First-principles data

compound, space group, functional, calculated band gap Eg [eV]
RbAgF2, R-3m, HSE06, 4.3